DFT results

When MgPd$_2$In (space group No. 123) is calculated with r²SCAN, the atomic volume is 16.6 Å^3/atom.
When Cs$_2$Pu(PO$_4$)$_2$ (space group No. 164) is calculated with r²SCAN, the atomic volume is 20.3 Å^3/atom.
When Fr$_2$CdTe$_2$ (space group No. 72) is calculated with r²SCAN+rVV10, the atomic volume is 46.6 Å^3/atom.
We ran r²SCAN on CrPdPt$_4$ (space group No. 47) and found that its atomic volume is 14.9 Å^3/atom.
When BaNiAs (space group No. 194) is calculated with r²SCAN, the atomic volume is 23.9 Å^3/atom.
When Cs$_2$TlCeSe$_4$ (space group No. 10) is calculated with r²SCAN+rVV10, the atomic volume is 33.5 Å^3/atom.
When Ba$_3$Cu$_2$Zn$_2$As$_4$ (space group No. 164) is calculated with r²SCAN+rVV10, the atomic volume is 24.3 Å^3/atom.
When FrBiS2 (space group R-3m) is calculated with r²SCAN+rVV10, the atomic volume is 30.9 Å^3/atom.
We ran r²SCAN on Li4RhCuSn2 (space group P-4m2) and found that its atomic volume is 15.3 Å^3/atom.
When Ca2ZnSnF8 (space group P2/m) is calculated with r²SCAN, the atomic volume is 13.5 Å^3/atom.
When Pt$_3$Si (space group No. 140) is calculated with r²SCAN, the atomic volume is 14.7 Å^3/atom.
We ran r²SCAN+U on MgInMoO$_4$ (space group No. 74) and found that its atomic volume is 12.5 Å^3/atom.